First-principles data

a free-standing (001) film of 4 cation layers cut from tetragonal (P42/nmc) ZrO2 (indexed on a 3.6 × 3.6 × 5.2 Å cell, with 2 H2O taken up on each face per 26 Å² cell) was studied in HSE06 on r²SCAN+rVV10 geometries (remark: the same calculation in r2SCAN+rVV10 missed its lab check; it may have no barrier to the lower form; only metastable), where its γ_surf (mean of both faces, relative to the crystal and free H2O at 0 K) equals 0.17 J/m^2 and its adsorption energy per H2O relative to the bare film (negative if favorable) equals -0.876 eV. Within r²SCAN, C on the O site adjacent to C on the O site in α-Al2O3 (space group #167) (ground-state configuration in each charge state) (remark: not checked against measurements) is found to have a trace of the relaxation volume tensor for q = +1, E_F at the VBM of 10.1 Å³ and an Ω_rel for q = +1 with E_F at the conduction-band minimum of 18.1 Å³.